Pt4Co (I4/m) was studied in PBEsol (remark: without LO-TO splitting), where its ω_max(Γ) equals 187 1/cm. Within PBEsol, Sc2Te3 (scandium(III) telluride) (C2/c) (under 6 GPa) (remark: without LO-TO splitting) is found to have an ω_max(Γ) of 275 1/cm. Ir4TiHf3 (Imm2) (-1.5% (100) biaxial strain, out-of-plane dimension fixed) was studied in r2SCAN (remark: without LO-TO splitting), where its ω_max(Γ) equals 247 1/cm. Within PBEsol, MgPbSSe (P-4m2) (remark: without LO-TO splitting) is found to have an ω_max(Γ) of 309 1/cm. Within PBEsol, OsCeSi3 (I4mm) (remark: without LO-TO splitting) is found to have an ω_max(Γ) of 423 1/cm. Ga4NP2As (Cm) was studied in SevenNet-0 (machine-learned potential) (remark: without LO-TO splitting), where its ω_max(Γ) equals 377 1/cm. Within HSE06+D3(BJ), AlIn3S6 (Cm) ([100]–[010] shear strain: +3.6%) (remark: without LO-TO splitting) is found to have an ω_max(Γ) of 556 1/cm. Within GFN1-xTB (tight binding), Sn2Ge5C (Cmm2) (+1.6% (100) biaxial strain, out-of-plane dimension fixed) (remark: without LO-TO splitting) is found to have an ω_max(Γ) of 410 1/cm. Within r2SCAN, BiCuS2 (R-3m) (remark: without LO-TO splitting) is found to have an ω_max(Γ) of 420 1/cm. Al4GaN3As2 (R3m) was studied in MACE-MPA-0 (machine-learned potential) (remark: without LO-TO splitting), where its ω_max(Γ) equals 748 1/cm. LuScTe3 (Cmc2_1) was studied in rVV10 (remark: without LO-TO splitting), where its ω_max(Γ) equals 221 1/cm. CaSb2S3O (Cm) (fixed CaIn2S3O cell) was studied in r2SCAN (remark: without LO-TO splitting), where its ω_max(Γ) equals 465 1/cm. Rb2H2Se (C2/c) was studied in SevenNet-l3i5+D3(BJ) (machine-learned potential) (remark: without LO-TO splitting), where its ω_max(Γ) equals 4314 1/cm. LaYO3 (lanthanum yttrium oxide) (P-3m1) was studied in PBEsol (remark: without LO-TO splitting), where its ω_max(Γ) equals 544 1/cm. Within PET-OMat-S (machine-learned potential), Au4CuMg2 (I4/mmm) (remark: without LO-TO splitting) is found to have an ω_max(Γ) of 263 1/cm. B1 vanadium carbide ([110]–[001] shear strain: +2.25%) was studied in r2SCAN (remark: without LO-TO splitting), where its ω_max(Γ) equals 533 1/cm. Within MACE-MPA-0 (machine-learned potential), Zn2AgY3 (P4/mmm) (remark: without LO-TO splitting) is found to have an ω_max(Γ) of 131 1/cm. Within HSE06, CuCaSi3 (I4mm) (remark: without LO-TO splitting) is found to have an ω_max(Γ) of 401 1/cm. Si4CGe3 (P-4m2) was studied in HSE12 (remark: without LO-TO splitting), where its ω_max(Γ) equals 603 1/cm. Within LDA, CdI2-type vanadium diiodide (P-3m1) ([1-100] axis strained uniaxially by +3%) (remark: without LO-TO splitting) is found to have an ω_max(Γ) of 207 1/cm. Ga3Sc2La (P4/mmm) ((001) biaxial strain, ε = +0.8%) was studied in HSE06 (remark: without LO-TO splitting), where its ω_max(Γ) equals 228 1/cm. Within r2SCAN, Rb2AcYTe4 (P2/m) (remark: without LO-TO splitting) is found to have an ω_max(Γ) of 154 1/cm. RhNa2 (Fm-3m) (under 3 GPa) was studied in PBEsol (remark: doubtful; without LO-TO splitting), where its ω_max(Γ) equals 196 1/cm. Within PET-OMat-S (machine-learned potential), CdCu2O4 (I4_1/amd) (remark: without LO-TO splitting) is found to have an ω_max(Γ) of 636 1/cm.